With DFT (r2SCAN), we obtain for C1 Hf1 Zr2 in C2/c a mean atomic volume of 18.9 Å^3/atom.
With MACE-MPA-0+D3(BJ) (machine-learned potential), we obtain for Br6 Cs2 Hg1 Sn1 in R-3 (+3.6% biaxial strain parallel to (0001)) a mean atomic volume of 38.0 Å^3/atom.
Calculations on ordered In0.5Al0.5P in P3m1 (+1.5% biaxial strain parallel to (0001)) with PBEsol+D3(BJ) yield a mean atomic volume of 23.1 Å^3/atom.
With TPSS, we obtain for In1 S2 Ta1 in P-6m2 (+2.4% strain applied along the [0001] axis) a mean atomic volume of 21.5 Å^3/atom.